First-principles data

crystal & symmetry & system & functional & remark & result \\
\hline
low quartz (silica) & - & pair made of the silicon vacancy and sulfur on the oxygen site (V_Si–S_O), charge 0, C1 symmetry, local vibrational mode: the highest of 2, mostly of atoms other than the defect's S, in a phonon gap & RPBE at r2SCAN's lattice & its lab check passed, but had no case like this; the defect's name may not fit its relaxed structure & harmonic wavenumber ν̃ 927 cm-1 \\
the reaction Rh(Me-amd)(CO)2* → Rh(Me-amd)(CO)* + CO* on Rh(111) precovered with 15.9 Zn per nm² & - & 1.57 nm² cell, Me-amd: N,N'-dimethylacetamidinate & harmonic transition-state theory on rev-vdW-DF2 & this method missed its lab check on clean surfaces' barriers; the barrier may be too high, as the path starts above the reactants' lowest state; may be too fast, as any rise to the separated fragments isn't counted & lg(k_fwd/s⁻¹) at 200 °C 3.8; lg(k_fwd/s⁻¹) at 300 °C 5.4; lg(k_fwd/s⁻¹) at 400 °C 6.6; log10 of the reactive sticking probability at 300 °C -2.3 \\
α-gallium nitride & - & pair made of lithium on the gallium site and germanium on the gallium site (Li_Ga–Ge_Ga), charge 0, spin 1/2, about Cs symmetry, nucleus: Li with 3 N at 1.95 to 2.01 Å, part of the defect, 2.43 Å from the atom with the most spin & DD-PBE0 on HSE06 geometries & - & ⁷Li isotropic hyperfine coupling constant -6.03 MHz; anisotropic ⁷Li hyperfine constant b (A∥ = a + 2b) 2.49 MHz; e²qQ/h for ⁷Li -0.37 MHz; spin density integrated over the atom's Voronoi cell 0.021 electrons \\
beta-gallium oxide & - & pair made of zinc on the gallium site and iron on the gallium site (Zn_Ga–Fe_Ga), charge -1, spin 5/2, on the Ga site with 4 O at a mean 1.84 Å and the Ga site with 6 O at a mean 2.00 Å, about C1 symmetry, nucleus: Fe with 6 O at 1.88 to 2.17 Å, part of the defect and with the most spin & r2SCAN on HSE06 geometries & - & spin density integrated over the atom's Voronoi cell 4.173 electrons \\
4H-SiC & P63mc & interstitial Ru, 4H polytype, charge +1, spin 1/2, about Cs symmetry, nucleus: Si with 4 C at 1.88 Å, 3.76 Å from the atom with the most spin & PBEsol on HSE06 geometries & the isotropic part lacks core polarization & ²⁹Si isotropic hyperfine coupling constant -33.8 MHz; ²⁹Si anisotropic HFCC A_aniso (A∥ = A_iso + 2A_aniso) -1.53 MHz \\
HfO2/SiO2/Si0.75Ge0.25(001) (channel strained to Si) & - & O atom (bonded to 1 Si at 1.62 Å and 1 Al at 1.69 Å with an angle of 133°; bonded to the added Al; 0.1 Å into the amorphous SiO2 from the Si0.75Ge0.25/SiO2 interface at the channel's lower face) at a Si dangling bond (backed by two Ge and one O) with Al in place of the Si (charge 0; 0.7 Å into the Si0.75Ge0.25 from the Si0.75Ge0.25/SiO2 interface at the channel's lower face) in a stack & r2SCAN ΔSCF on HSE06 geometries & atoms' shifts narrowly missed their lab check; one small model of the interface; the alloy is an ordered stand-in & O 1s XPS chemical shift from the mean line inside the amorphous SiO2 on the top face of the channel in the defect-free stack -1.78 eV \\
Si(111):F (one F atop each top-layer Si atom) at an added F coverage of 10.4 per nm² & - & removal of one surface atom as SiF3(g), 1.15 nm^2 surface supercell & RPBE//r2SCAN+rVV10 & not checked against measurements; a rebuilt layer, which a real surface needn't reach; an upper bound & E_removal (easiest site found, any ligands from the surface) 1.41 eV \\
bare Ru(0001) & - & ordered monolayer of C6H6O (R-OH → RO* + ½ H2, R = phenyl), 3.17 molecules per nm², 1 per cell & BEEF-vdW on rev-vdW-DF2 geometries & not checked against measurements & work function of the bare surface 5.23 eV \\
gas-phase dissociative ionization e⁻ + LaCl3(NMe3) → LaCl2(NMe3) + Cl⁺ + 2 e⁻ & - & - & PBE0-D3(BJ)//ωB97X-D3(BJ) & not checked against measurements & thermodynamic threshold energy at 0 K 18.55 eV \\
Mo(N(CH3)2)4(NH2)* → Mo(N(CH3)2)4* + NH2* over Mo/N-terminated β-Mo2N(001) & - & - & rev-vdW-DF2 & this method missed its lab check & E_TS − E_IS, with the adsorbed reactant as initial state 0.93 eV \\
amorphous In-Ga-Zn oxide (In:Ga:Zn = 3:1:1) & - & O atom (bonded to 4 In; 3.26 Å from the defect) at an O vacancy with one H 2.9 Å away (charge -1; as H on metal; the missing O was bonded to 2 In, 1 Ga and 1 Zn; the metals nearest to the vacant site are Ga at 1.4 Å, In at 2.0 Å, In at 2.2 Å, Zn at 2.4 Å and Ga at 3.2 Å) & HSE06 on r2SCAN geometries & such values missed their lab check; a learned potential made the glass; the structure isn't a minimum in HSE06; it may ionize in a larger cell; metals trap two of the electrons, and in HSE06 such forms are almost never as stable as charge +1 & C_Q(¹⁷O) 4.10 MHz \\
In-Ga-O in the amorphous phase (In:Ga at. ratio 1:2) & - & O atom (bonded to 1 In and 2 Ga at 1.85 to 2.22 Å), pristine, quenched model 3 & r²SCAN & such values missed their lab check; a learned potential made the glass & C_Q(¹⁷O) 4.47 MHz; η (EFG) 0.41 \\
hydroxylated hexagonal La2O3(0001) surface with 10.0 OH/nm² & - & band of the bend of OH bonded to two La (mixed with the bend of OH bonded to three La; one mode per cell) at the reacting site after the step O-H* + MoO2Cl2 → O-MoO2Cl* + HCl, supercell cross-section 1.2 nm² & GGA-PBEsol & such values missed their lab check in r2SCAN+rVV10; one of several forms of this termination; the product may have lower forms; less sure, as it couples to atoms that were held & band position (harmonic approximation) 517 cm-1 \\
InGaZnO4 (space group R3m) with 4% Ge substitution on the Ga sublattice (4.9×10²⁰ cm⁻³) & - & crystalline, separate Ga and Zn layers, periodic dopants (q = 0), undoped r2SCAN cell, w/o SOC & LAK on r2SCAN geometries & not checked against measurements & doped-to-undoped band velocity ratio at the Fermi surface, corrected for supercell band folding 1.01; fraction of spectral weight remaining in the unfolded band at the Fermi surface (FS) 98 %; Ge character of the band at the Fermi surface 1.5 %; Fermi-surface band character from the original atom on the dopant site, before substitution 0.7 % \\
H transfer to the surface (SiHCl3* → SiCl3* + H*) on the Si-terminated Mo3Si(110) slab with a preadsorbed F layer of 14.8 atoms nm⁻² & - & cell cross-section 1.35 nm^2 & RPBE//rev-vdW-DF2 & the layer has a lower arrangement that the search missed; the surface itself rearranges; counts from the reactant's rearranged layer; the top may be too high, as its layer is in a higher form than the reactant's; may include a further rebuilding of the surface; the barrier may be too low, as DFT didn't follow the whole path & transition-state energy relative to the gas-phase reactant 2.81 eV \\
zinc-blende aluminum arsenide & - & pair made of the arsenic vacancy and carbon on the arsenic site (V_As–C_As), charge state +2 & r²SCAN & - & Bader atomic charge at a single Al site (distance to defect centre: 4.9 Å) 1.89 e; 4-atom average of the As net atomic charge (Bader) at 5.2 Å from the defect center -1.98 e; 3-atom average of the As net atomic charge (Bader) at 5.4 Å from the defect center -1.99 e; Bader atomic charge at a single As site (distance to defect centre: 5.9 Å) -1.98 e; Bader atomic charge at a single As site (distance to defect centre: 6.1 Å) -1.99 e \\
c-indium oxide & - & selenium on the oxygen site (Se_O), spin-polarized, total moment 0 μB at charge state +4 and 1 μB at charge state +3 & HSE & it has rearranged away from the named sites; one charge is never the lowest (negative U); such values missed their lab check & E(q = +4, R_eq of q = +3) − E(q = +4, R_eq of q = +4) 2.03 eV; electron–phonon coupling strength (Huang–Rhys factor) in charge state +4, from the geometry of charge state +3 59; energy of the effective phonon mode at charge +4, 1D configuration coordinate for the +4/+3 transition 32 meV; energy of the effective phonon mode at charge +3, 1D configuration coordinate for the +4/+3 transition 21 meV \\
gas-phase dissociation YCl2(NEt2) → YCl(NEt2) + Cl & - & - & PBE0-D3(BJ)//ωB97X-D3(BJ) & not checked against measurements & bond dissociation energy D_0 5.30 eV \\
[TeO(C2O4)(OH)3]⁻ + H2O = [TeO(C2O4)(OH)4]²⁻ + H⁺ (aqueous) & - & ligand, in any protonation state: oxalate & PBE0-D3(BJ)/SMD//B3LYP-D4 with no outer waters and a literature proton hydration energy & the same calculation in ωB97M-V/SMD missed its lab check; the method's mean absolute error on like measurements is 4.1 log units & acid dissociation constant (pKa) at 25 °C 10.0 \\
gaseous TeF3 & - & name: tellurium trifluoride & binary-encounter-Bethe (BEB) theory on Hartree-Fock orbitals with an ωB97M-V threshold & this method missed its lab check & maximum of the total ionization cross section σ_ion(E) for electron collisions 6.37 Å² \\
reaction MoH2Cp2* + O* → MoH2(Cp)* + cyclo[CH(O)CHCHCHCH]* on Mo(110) & - & - & harmonic transition-state theory on rev-vdW-DF2 & this method missed its lab check on barriers; an adsorbate's ring lies on the surface, and has nearly left its metal & log10 of the site-normalized forward rate constant in s⁻¹ at unit coverages, 200 °C -14.4; log10 of the site-normalized forward rate constant in s⁻¹ at unit coverages, 300 °C -9.6; log10 of the site-normalized forward rate constant in s⁻¹ at unit coverages, 400 °C -6.2 \\
cubic Sc2O3 & Ia-3 & N on O's site, charge +2, C1 symmetry & PBEsol at r2SCAN's lattice & - & N-O bond distance at the defect site 1.368 angstrom \\
Ga-Zn-O in the amorphous phase (Ga:Zn at. ratio 5:1) & - & Ga atom (neighbours O at 1.81, 1.82, 1.82 and 1.93 Å; nearest metal Ga at 2.87 Å; 3.09 Å from the defect) at an O vacancy with one H 2.2 Å away (charge 0; as H on metal; the missing O was bonded to 2 Ga and 1 Zn; the metals nearest to the vacant site are Ga at 1.8 Å, Ga at 2.0 Å, Zn at 2.4 Å, Ga at 3.1 Å and Ga at 3.1 Å) & HSE06 on r2SCAN geometries & not checked against measurements; a learned potential made the glass; this method's Ga and In couplings were 30 to 70% too small in two measured radicals; the isotropic part lacks core polarization; this form is never the stable one in HSE06 & isotropic hyperfine parameter for ⁶⁹Ga -34.4 MHz; smallest-magnitude ⁶⁹Ga A-tensor principal value -33.4 MHz; ⁶⁹Ga hyperfine principal value (intermediate in magnitude) -34.2 MHz; ⁶⁹Ga hyperfine principal value (largest in magnitude) -35.6 MHz \\
HF-mediated Al–O bond scission in the Al2O3 model cluster Al(OH)F(H2O)-OAl(OH)2(H2O) in water & - & microsolvated by 3 extra waters, 1 mol/L etchant, metal binds the entering ligand first & ωB97M-V/SMD//B3LYP-D4 & this method missed its lab check; includes the metal's uptake of water; the metal may hold too few waters; forms with a further bridge, which can be much lower, were left out & ΔE_elec of TS1 (Al-F formation) vs. separated reactants -86.0 kJ/mol \\
elementary step *(CH3)2NNH2 → *CH3N(CH2)NH2 + *H on Ir(111) in the presence of 1.9 adsorbed MeCp per nm² & - & cell cross-section 1.61 nm^2 & harmonic transition-state theory on optB88-vdW//rev-vdW-DF2 & the same calculation in rev-vdW-DF2 missed its lab check on clean surfaces' barriers; may be too fast, as any rise to the separated fragments isn't counted & lg(k_fwd/s⁻¹) at 200 °C 3.7; lg(k_fwd/s⁻¹) at 300 °C 5.2; lg(k_fwd/s⁻¹) at 400 °C 6.3 \\
germanium-I & - & pair made of substitutional sulfur and substitutional bismuth (S_Ge–Bi_Ge), most favourable atomic arrangement for each defect charge & r²SCAN & - & Ω_rel for q = -1 with E_F at the valence-band maximum 17.2 Å3; relaxation volume for q = -1, E_F at the CBM 9.7 Å3; lower bound over defect orientations of the formation energy change per unit tensile biaxial strain in the (001) plane, charge -1, Fermi level at VBM -150 meV/%; (dE_f/dε_∥)_max over orientations, (001) biaxial strain, tension positive, q = -1, E_F = E_VBM -1 meV/%; minimum ∂E_form/∂ε over orientations, uniaxial tension along [110] with lateral relaxation, charge state -1, Fermi level at E_v -93 meV/%; max. dE_f/dε over orientations (uniaxial stress ∥ [110], tensile ε > 0, q = -1, E_F = E_VBM) 18 meV/% \\
ferrite (iron) & - & substitutional chromium (Cr_Fe) & RPBE & this method missed its lab check & change in defect formation energy at -1.5% volumetric strain under hydrostatic deformation 52 meV; change in defect formation energy at +1.5% volumetric strain under hydrostatic deformation -55 meV; change in defect formation energy at -2% biaxial strain in the (110) plane 91 meV; change in defect formation energy at +2% biaxial strain in the (110) plane -65 meV; formation energy relative to the unstrained crystal at -1% strain under [100] uniaxial stress 11 meV; formation energy relative to the unstrained crystal at +1% strain under [100] uniaxial stress -10 meV \\
amorphous phase of Al3O3N & - & reaction Al-O + NH3 → Al-NH2 + H-O of one molecule with one Al-O bond, at one 1.98 Å bond picked for a low transition state, with the attacked Al bonded to 4 O and 1 N, and the leaving O to 3 Al at angles of 89° and 138° to the bond, before the molecule comes & r2SCAN+rVV10 & a learned potential made the glass & Bader charge on the attacked Al atom 2.49 e; Bader charge on the leaving O atom -1.67 e \\
orthorhombic nickel trialuminide (NiAl3) & Pnma & D0_11 (Fe3C-type), axes ordered c < a < b, [100] tensile loading, lateral stresses relaxed to zero & r²SCAN & - & lowest zone-centre optical phonon frequency at 10% tensile strain, negative if imaginary 2.11 THz \\
palladium replacing one molybdenum atom 0.1 Å below the tetragonal MoSi2(110) surface terminated by molybdenum and silicon & - & - & RPBE on rescaled rev-vdW-DF2 geometries & the same calculation in rev-vdW-DF2 missed its lab check on pure metals & Pd-for-Mo substitution energy vs. solid palladium and molybdenum -0.80 eV; segregation energy E_seg with respect to the same type of site at a depth of 4.6 Å (negative if this site is favoured) -2.86 eV \\
Ti substituting for Sc at the coincidence interface of Al3Sc(111) with Ta-terminated WC-type TaN(0001) & - & one impurity atom per 0.87 nm², near-coincidence match of 1:4 surface cells, in-plane rotation 0°, misfit accommodated by straining TaN -1.6% and -1.6% & r²SCAN & not checked against measurements; an idealized interface, with no sites tried inside the TaN; the host has moments that may be an artifact; the conductor would break within itself first & energy to move a solute from a substitutional site in bulk Al3Sc to the Al3Sc fracture surface (negative if bound) -0.24 eV \\
O vacancy holding one H in amorphous Sn-Zn oxide (Sn:Zn = 1:1) & - & n = 12 electron-trap sites, E_F = E_CBM & HISS & a learned potential made the glass; not checked against measurements & fraction of sites where charge state +1 has the lowest formation energy 67 %; fraction of sites where charge state -1 has the lowest formation energy 33 % \\